Calculated properties

* Nb<sub>5</sub>Co<sub>4</sub>Ge in C2/m: DFT-r2SCAN (remark: the magnetic order is undecided) net magnetic moment 0.29 μB per atom
* Fe<sub>2</sub>AlSi<sub>4</sub> in Fmm2: DFT-r2SCAN net magnetic moment 0.00 μB per atom
* Ge<sub>2</sub>TcO<sub>6</sub> in P1: DFT-r2SCAN net magnetic moment 0.00 μB per atom
* ilmenite-type MgIrO<sub>3</sub>: DFT-r2SCAN (remark: the magnetic order is undecided) net magnetic moment 0.20 μB per atom
* TiBN<sub>2</sub> in Pmc2<sub>1</sub>: DFT-r2SCAN density 4.13 g/cm³, energy above competing phases 373 meV/atom, cohesive energy 6.40 eV/atom, states at Fermi level 0.14 per eV per atom
* Cu<sub>2</sub>Co<sub>3</sub>O<sub>4</sub> in Pc: r2SCAN+U formation energy -0.96 eV per atom
* AgCo<sub>2</sub>O<sub>4</sub> in P2/m: r2SCAN+U formation energy -0.89 eV per atom
* Mn<sub>3</sub>Bi in P6<sub>3</sub>/mmc: DFT-r2SCAN largest atomic moment 3.94 μB, magnetisation 0.00 T, size of the spin polarisation at Fermi level 0.00 %, lead of parallel spins over the best other order -27.2 meV per magnetic atom
* HfZnSi2 in P4/nmm: DFT-r2SCAN formation energy -0.37 eV per atom
* FePdSbO<sub>5</sub> in P2<sub>1</sub>: r2SCAN+U+rVV10 density 6.66 g/cm³, energy above competing phases 41 meV/atom
* Cu2TaO3 in P2: DFT-r2SCAN net magnetic moment 0.00 μB per atom
* Be<sub>15</sub>Al<sub>4</sub>O<sub>21</sub> (110) surface in Cm: DFT-r2SCAN (remark: may be polar) surface energy 1.75 J/m²
* Al<sub>3</sub>B<sub>2</sub> in Pn-3m: DFT-r2SCAN density 2.52 g/cm³, energy above competing phases 313 meV/atom, cohesive energy 4.36 eV/atom, states at Fermi level 0.32 per eV per atom
* RbLa<sub>2</sub>C<sub>6</sub>O<sub>6</sub>N<sub>6</sub>Cl in P6<sub>3</sub>/m: r2SCAN+rVV10 net magnetic moment 0.00 μB per atom
* Y<sub>2</sub>ScSi<sub>2</sub> in P4/mbm: DFT-r2SCAN largest atomic moment 0.16 μB, magnetisation 0.06 T, size of the spin polarisation at Fermi level 0.00 %, lead of parallel spins over the best other order 7 meV per magnetic atom
* CrMoO<sub>4</sub> in C2/m: r2SCAN+U net magnetic moment 0.00 μB per atom